Computed values

With r2SCAN+D4, we obtain for CsNaPH (P3m1, No. 156) (under 2 GPa) a static dielectric constant of 8.3. Calculations on GaBAl4N6 (Cm, No. 8) with r²SCAN yield a static dielectric constant of 9.0. Calculations on Ag2ZnI4 (P-42m, No. 111) with r²SCAN yield a static dielectric constant of 6.5. Calculations on AgSbF6 (R-3, No. 148) (under 6 GPa) with r²SCAN yield a static dielectric constant of 5.2. With GGA-PBEsol, we obtain for Cd2HfO4 (C2/m, No. 12) a static dielectric constant of 21.8. Calculations on MgZn2SeTe2 (Imm2, No. 44) with GGA-PBEsol yield a static dielectric constant of 10.0. With GGA-PBEsol, we obtain for Rb2CaF4 (I4/mmm, No. 139) a static dielectric constant of 18.2. With GGA-PBEsol, we obtain for monoclinic Cu2SiS3 (remark: doubtful) a static dielectric constant of 11.1.